DFT results

Task: estimate the r2SCAN meta-GGA result for VCrMnSi (F-43m) (remark: doubtful).
Answer: density of states within about 0.4 eV of the Fermi energy 0.476 states/eV per atom, spin polarization near the Fermi level -97.11 % and max. atomic spin moment m_s 1.734 μ_B